First-principles data

RuH3 in R-3c by revPBE (remark: doubtful: it includes the strain energy of another functional's geometry) -> formation energy 0.46 eV per atom
HfWS8 in P422 by GGA-PBE -> formation energy -0.51 eV per atom
Zr4CdAlC2 in P-6m2 by GGA-PBEsol (remark: doubtful: it includes the strain energy of another functional's geometry) -> formation energy -0.65 eV per atom
MnZnSn2O6 in R3 by GGA-PBE -> formation energy -1.51 eV per atom